First-principles data

Formula	Space group	Case	Method	Remark	Result
delafossite PdCoO₂	R3̄m	Sc substitutional on Co, 1 in 7	OFR2	doubtful: it includes the strain energy of another functional's geometry	substitution energy -4.56 eV
ordered Ba₀.₅Sr₀.₅Au₂	-	(100)-oriented film, about 7 Å thick ({11-20} on the underlying hexagonal axes)	r²SCAN	-	density of states within about 0.2 eV of the Fermi level 0.269 states/eV per atom